DFT results

RPBE on rescaled r²SCAN geometries gives an excess chlorine atom in a-Ta75Si25 (averaged over cells, excluding ZPE) (remark: not checked against measurements; a most stable site has a host atom moved to another place, and a lower one may have been missed; the glass itself settled at a site, which makes this unsure; for H in metallic glasses such barriers are mostly above the measured ones; a learned potential made the glass) an E_a,diff of 2.18 eV.
PBEsol on rescaled r²SCAN geometries gives an excess fluorine atom in a-TaN (averaged over cells, excluding ZPE) (remark: not checked against measurements; a most stable site has a host atom moved to another place, and a lower one may have been missed; an unconverged hop may be higher; leaves out a cell with no converged saddle; for H in metallic glasses such barriers are mostly above the measured ones; a learned potential made the glass) an E_a,diff of 2.89 eV.
PBEsol on rescaled r²SCAN geometries gives an excess fluorine atom in a-Ta50C25N25 (in one cell, at the highest saddle of the easiest endless path, with nearby atoms Ta 2.10, Ta 2.19, Ta 2.24, C 2.36, Ta 2.40, Ta 2.57 Å away, without zero-point energy) (remark: not checked against measurements; the glass itself settled at a site, which makes this unsure; a most stable site has a host atom moved to another place, and a lower one may have been missed; for H in metallic glasses such barriers are mostly above the measured ones; a learned potential made the glass) an E_a,diff of 2.32 eV.
r2SCAN gives an extra C atom in amorphous Ta36Si14N50 (in one cell, at the highest saddle of the easiest endless path, with nearby atoms N 1.37, Ta 2.05, Ta 2.15, Ta 2.43 Å away, without zero-point energy) (remark: not checked against measurements; a most stable site has a host atom moved to another place, and a lower one may have been missed; for H in metallic glasses such barriers are mostly above the measured ones; a learned potential made the glass) an E_a,diff of 3.77 eV.